{"formula": "TaCl5 on unpassivated, bare Rh(111)", "case": "undissociated, 1.01 molecules/nm²", "xc": "vdW-DF2", "shortest bond from adsorbate Ta to surface Rh [Å]": 2.62}